Calculated properties

K4IrO5 in I4 by r2SCAN => density 4.09 g/cm³, energy above competing phases 22 meV/atom, cohesive energy 3.82 eV/atom
Ba4VN4 in P-1, (011) surface by r2SCAN+rVV10 => work function 2.40 eV